Computed values

[DFT-r2SCAN] underdense amorphous InGaZnO4 of density 4.75 g/cm³, Ga atom (bonded to 4 O; 3.60 Å from the defect) at an O vacancy holding one H (charge -1; as H on metal; the missing O was bonded to 2 In and 1 Zn; nearest metals In at 2.1 Å, In at 2.1 Å, Zn at 2.2 Å, Zn at 2.7 Å and Zn at 3.6 Å) (remark: not checked against measurements; a learned potential made the glass; metals trap two of the electrons, and in HSE06 such forms are almost never as stable as charge +1; without the cell's charged background, about 0.2 eV higher per unit of positive charge; with the core hole its sign may differ): initial-state Ga 1s binding-energy shift (relative to its element's mean in the defect-free film) = 0.13 eV, initial-state Ga 1s binding-energy shift (relative to the same atom without the defect) = 0.03 eV